According to DFT-PBEsol, randomly distributed Ta vacancies in TaN (tantalum mononitride) (Fm-3m, No. 225) (6% of Ta sites, equivalent to 2.9 per 100 total lattice sites) (remark: the perfect host distorts too) has a typical distance from Ta to the nearest Ta of 2.85 Å, a typical distance from Ta to the nearest N of 2.14 Å and a typical distance from N to the nearest N of 2.89 Å.

At the DFT-PBEsol level, a-Al<sub>3</sub>Ta (from a melt-quench simulation) (remark: a learned potential made the glass) shows a typical distance from Ta to the nearest Ta of 2.84 Å, a typical distance from Ta to the nearest Al of 2.69 Å and a typical distance from Al to the nearest Al of 2.63 Å.

At the DFT-PBEsol level, randomly distributed Ta vacancies in TaC (tantalum monocarbide) (Fm-3m, No. 225) (6% of Ta sites, equivalent to 2.9 per 100 total lattice sites) shows a typical distance from Ta to the nearest Ta of 3.07 Å, a typical distance from Ta to the nearest C of 2.17 Å and a typical distance from C to the nearest C of 3.10 Å.